r2SCAN predicts that Pt₂TiAl (I4/mmm, No. 139) has an EFG tensor eigenvalue Vzz for Pt of -6.95 ×10²¹ V/m² and a ηQ(Pt) of 0.00. r2SCAN predicts that NiRh₃Pt₄ (I4/mmm, No. 139) has an EFG tensor eigenvalue Vzz for Pt of -1.60 ×10²¹ V/m² and a ηQ(Pt) of 0.97.